DFT results

crystal & symmetry & system & functional & remark & result \\
\hline
LiF & Fm-3m & - & r²SCAN & - & net magnetic moment μ 0.00 μB per atom \\
CHfTi2 & Cmmm & - & r²SCAN & - & B0 140 GPa \\
Nb5H4 & Cccm & - & r²SCAN & - & cell volume per atom 11.2 A^3/atom \\
Cu2Y3 & Cmmm & - & r²SCAN & - & B0 59 GPa \\
Na4AgCl5 & Immm & - & the RPA on the volume (on PBEsol's orbitals) & - & RPA equilibrium volume 21.81 A^3/atom \\
F5K2NaOV & I4mm & - & r²SCAN+U & - & B0 51 GPa \\
Al9Fe2 & P21/c & - & r²SCAN & the magnetic order is undecided & maximum local moment m_max 0.44 μ_B; magnetization 0.06 T; absolute DOS spin polarization at EF 17.8 %; magnetic energy difference ΔE = E_other − EFM (lowest-energy other order) 4 meV per magnetic atom \\
Mg3MoN4 & Pmn21 & ion: Mg, by: vacancy, directions: 1 & a learned potential (on structures that it relaxed and DFT didn't) & - & Mg vacancy migration barrier along the lowest-energy path (machine-learning potential) 1.38 eV \\
CGaTa3 & Cmcm & - & PBEsol+DMFT at 600 K with a fixed double counting, paramagnetic & - & DMFT gap in the paramagnetic phase 0.0 eV; mass renormalisation factor within DMFT 1.07; γ_DMFT per f.u. 5.4 mJ/(mol K²); largest unscreened (instantaneous) local moment along one axis within DMFT 1.67 μ_B; largest persistent on-site moment along one axis in the paramagnetic DMFT solution 0.05 μ_B \\
chalcopyrite ZnSiAs2 & I-42d & - & AFQMC on cohesion (against r²SCAN+rVV10) & - & auxiliary-field quantum Monte Carlo correction to the cohesive energy -0.15 eV per atom \\
Ca3SbN & Pm-3m & (210) surface & r²SCAN+rVV10 & - & surface energy γ 1.25 J/m^2 \\
Lu2Co3Ru & R-3m & - & r²SCAN & - & formation enthalpy -0.27 eV per atom \\